Simulation summary

crystal, space group, theory, reflectance at a wavelength of 450 nm [%], reflectance at a wavelength of 550 nm [%], reflectance at a wavelength of 633 nm [%], reflectance at a wavelength of 650 nm [%]
monoclinic ordered TiGe0.75Si0.25, P21/m, DFT (r2SCAN), 42, 48, 51, 51
tetragonal MoPd6Cu, P4/mmm, DFT (r2SCAN), 69, 72, 72, 72
Zr5CS5, C2/m, DFT (r2SCAN), 23, 51, 60, 61
SrGe2, R-3m, DFT (r2SCAN), 51, 47, 43, 43
hexagonal CaMg7, P-6m2, DFT (r2SCAN), 84, 89, 90, 90
tetragonal TbCo2Si2, I4/mmm, DFT (r2SCAN), 42, 42, 48, 49
monoclinic Sc6Ge2SiSe3, C2/m, DFT (r2SCAN), 38, 40, 44, 45
ZrAl2B6, P6/mmm, DFT (r2SCAN), 45, 46, 54, 55
tetragonal Ta2RhAu, P4/mmm, DFT (r2SCAN), 52, 61, 60, 60
LaRh6Sb4, P-6m2, DFT (r2SCAN), 43, 55, 51, 51
cubic Ni4AuSe8, F-43m, DFT (r2SCAN), 43, 47, 51, 51
orthorhombic NbSnSb, Fmmm, DFT (r2SCAN), 53, 51, 50, 50
rhombohedral Sr3Pd7Al2, R-3m, DFT (r2SCAN), 50, 56, 60, 59
tetragonal Pd12Al3Sb, P4/mmm, DFT (r2SCAN), 64, 61, 62, 62
cubic Ru2CrGa, Fm-3m, DFT (r2SCAN), 61, 60, 59, 60
orthorhombic Mg5Ag2In2, Cmce, DFT (r2SCAN), 85, 85, 85, 84
orthorhombic Nb4Au, Fmmm, DFT (r2SCAN), 56, 58, 64, 65
cubic AuBi2, Fm-3m, r2SCAN+rVV10, 70, 73, 67, 65
SrAg3In, Cm, DFT (r2SCAN), 65, 71, 74, 74
CoGa3, Cmcm, DFT (r2SCAN), 58, 57, 60, 60
monoclinic Pd2RhTe6, C2/m, r2SCAN+rVV10, 56, 57, 59, 60
orthorhombic Mg3Ag3Al2, Immm, DFT (r2SCAN), 78, 81, 81, 82
V3C, Pnma, DFT (r2SCAN), 57, 56, 58, 58
tetragonal La2MgNi4Ga3, P-4m2, DFT (r2SCAN), 53, 58, 65, 65
cubic Zr2Co21B6, Fm-3m, DFT (r2SCAN), 52, 58, 58, 57
orthorhombic ordered Ba1.5Sr1.5Pd2, Amm2, DFT (r2SCAN), 43, 50, 46, 46
tetragonal YTiGa, P4/nmm, DFT (r2SCAN), 47, 52, 53, 53
monoclinic Pd2Ag3Au4, C2/m, DFT (r2SCAN), 53, 59, 63, 64
rhombohedral TaP2Se6, R3, r2SCAN+rVV10, 30, 36, 39, 39
Hf3Rh2Pd2, C2/m, DFT (r2SCAN), 46, 47, 48, 48
tetragonal ZnInGa3, I4mm, DFT (r2SCAN), 84, 82, 83, 82
orthorhombic ordered MgIn1.5Ga0.5, Pmm2, DFT (r2SCAN), 81, 84, 87, 87